According to r2SCAN+rVV10, Pu2Sr3O7 [Cmc21, orthorhombic] has an E_form of -3.31 eV per atom.
At the r2SCAN+D4 level, H2Si2O3 [P321] shows an E_form of -1.92 eV per atom.
At the r2SCAN level, Au2PtBa2 [Cmcm, orthorhombic] shows an E_form of -0.80 eV per atom.
At the r2SCAN level, bixbyite-type Bi2O3 shows an E_form of -1.17 eV per atom. When Bi2O3 (P21/c) is measured, the formation enthalpy is -577 kJ/mol (298 K).